r2SCAN meta-GGA predicts that the (11-2) LaYScAlO₆ surface (P2₁, #4) has a γ_surf of 1.37 J m-2.
r²SCAN+rVV10 gives tetragonal SnO₂ (110) covered by hexagonal AlB₂ (10-12), coincidence cell 2 a minimum atom–atom distance between film and substrate of 1.78 Å and a dipole-induced potential shift at the interface of -1.86 eV.
r2SCAN meta-GGA predicts that the (310) Ti₃TaO surface (Pm-3m, #221) has a γ_surf of 2.28 J m-2.
r²SCAN+rVV10 gives Fm-3m LaS(100) on Fm-3m NbC(100) an interface separation energy of 1.25 J m-2, a minimum atom–atom distance between film and substrate of 2.64 Å and a ΔΦ (film relative to the substrate) of -1.76 eV.
r2SCAN meta-GGA gives BaEuFe₂O₅ (P4/mmm, #123) an ε_misfit on Fe(001) (best match with symmetry retained) of 3.0 %, a minimum coincidence cell area A_min on Fe(001) (misfit ≤ 2%) of 140 Å², a misfit strain for the best simple symmetry-preserving match to Fe(001) of 3.0 % and a misfit strain for the best simple lattice match to Fe(001) of 3.0 %.
HSE06 + spin-orbit coupling gives the In₀.₇₅Ga₀.₂₅As₀.₆₈₇₅P₀.₃₁₂₅/InₓAl₁₋ₓAs (x = 0.3125) heterojunction, strained to InP (001) a conduction band offset (second layer relative to the first layer) of 0.763 eV, a valence band offset (first layer relative to the second layer) of 0.189 eV, a calculated bandgap of the first layer of 0.756 eV and a calculated bandgap of the second layer of 1.71 eV.
r2SCAN meta-GGA gives ZrTaB₄ (P6/mmm, #191) a crystallographic density D_x of 9.05 g/cm³, a formation energy with respect to competing phases of 13 meV atom⁻¹, a cohesive energy of the solid of 7.29 eV/atom and a total DOS at the Fermi energy of 0.21 per eV per atom.
r²SCAN+rVV10 with HSE06 band edges predicts that the PtSe₂/MoTe₂ vdW heterojunction has a conduction band offset (top layer relative to the bottom layer) of -0.271 eV.
r²SCAN+rVV10 gives rhombohedral GaF₃ (10-14) covered by cubic Ti₃AlN (110) (remark: this method failed a lab check: work of separation) an interface separation energy of 3.35 J m-2.
r²SCAN+rVV10 predicts that orthorhombic BaZnF₄ (010) covered by tetragonal MgF₂ (110) has an interface separation energy of 0.646 J m-2, a minimum atom–atom distance between film and substrate of 2.05 Å and a dipole-induced potential shift at the interface of 2.37 eV.
r²SCAN+rVV10 gives tetragonal KAlF₄ (001) covered by rhombohedral AlF₃ (01-12) an interface separation energy of 0.154 J m-2, a minimum atom–atom distance between film and substrate of 2.76 Å and a dipole-induced potential shift at the interface of -0.0192 eV.
r²SCAN+rVV10 predicts that tetragonal AgYTe₂ (001) covered by cubic LiCl (100) has an interface separation energy of 0.357 J m-2, a minimum atom–atom distance between film and substrate of 2.86 Å and a dipole-induced potential shift at the interface of -0.664 eV.
r²SCAN+rVV10 gives cubic SrSe (100) covered by hexagonal Ho (0001) (remark: this method failed a lab check: work of separation) an interface separation energy of 0.869 J m-2.
DFT (PBEsol) gives Ca₄Pb₃Sn (P4/mmm, #123) a net magnetization of 0.00 μ_B/atom.
r²SCAN+rVV10 predicts that hexagonal AlN (10-10) covered by orthorhombic BaPd (010) has a minimum atom–atom distance between film and substrate of 2.75 Å and a dipole-induced potential shift at the interface of -2.08 eV.
r²SCAN+rVV10 gives CrSbS₄ in bilayer form (remark: this method failed a lab check: work of separation) a separation work of 0.271 J m-2.